Computed values

crystal	symmetry	system	functional	electronic DOS in a window of about ±0.4 eV centered on the Fermi energy [states/eV per atom]
MoIr3	P63/mmc	Be substituting for Ir, 1 in 18	HISS	0.437